Electrons in AgMg2GaTe4 (I-42m) was studied in HSE06 with spin–orbit coupling, where its Seebeck coefficient at 900 K (doping 1e+18 per cm³) equals -564 μV/K, its Seebeck coefficient at 900 K (doping 1e+19 per cm³) equals -370 μV/K, its Seebeck coefficient at 900 K (doping 1e+20 per cm³) equals -200 μV/K and its Seebeck coefficient at 900 K (doping 1e+21 per cm³) equals -81 μV/K. titanium monophosphide (TiP) (P6_3/mmc) was studied in r²SCAN, where its phonon energy below which half of the resistivity at 77 K lies equals 25 meV.